DFT results

Formula; Symmetry; Case; Functional; Result
cubic Hf3N4; I-43d; temperature: 300, bands: hse06, carriers: electrons, doping: 19; perturbation theory (r2SCAN); AMSET input high-frequency relative permittivity 10.1
β-SnWO4; -; -; r2SCAN with independent particles and HSE06's gap, where absorption reaches 1 per μm; E(α = 1 μm⁻¹) 4.74 eV
Nb3As2Se5; Pm-3m, cubic; -; r²SCAN; E_form -0.78 eV atom⁻¹
Li3Sn; R-3m, rhombohedral; -; r²SCAN; "width of the spectral range with hyperbolic behavior 0.17 eV; CIELAB chroma C*_ab 14; CIE 1976 lightness (L*) 64; a* 11; colour coordinate b* -8; plasma energy (minimum over polarisation directions) 1.69 eV"
NiPdCu2; Fm-3m; -; r²SCAN; cell volume per atom 12.2 Å3/atom
Ti6BP2; P-62m, hexagonal; -; r²SCAN; E_form -1.02 eV atom⁻¹
LiTlBeCl6; P1, triclinic; -; r2SCAN+rVV10; E_form -1.41 eV atom⁻¹
PdP8; C2/m, monoclinic; -; r2SCAN+rVV10; net magnetization 0.00 μB per atom
Na3NbSbO2(PO4)3; Cc, monoclinic; -; BEEF-vdW; cell volume per atom 13.2 Å3/atom
Y2O2Te; I4/mmm; -; r2SCAN+rVV10; effective mass of electrons 1.62 m_e
Zr3PdN; I4/mcm, tetragonal; -; r2SCAN+rVV10, from the Fermi surface; average plasma frequency 3.04 eV
NiAl2; Fm-3m, cubic; -; GGA-PBEsol; E_form -0.44 eV atom⁻¹